DFT results

- PtRhFeV in Pmmm: DFT (LDA) (remark: doubtful: it includes the strain energy of another functional's geometry) heat of formation -0.3 eV atom⁻¹
- GaLaO2S in P4mm: SevenNet-l3i5+D3(BJ) (machine-learned potential) heat of formation -2.4 eV atom⁻¹